First-principles data

At the MACE-MPA-0 (machine-learned potential) level, Al2 As1 Sb1 (P3m1) (under biaxial strain of -1% in the (0001) plane) shows an atomic volume of 26.0 Å^3/atom.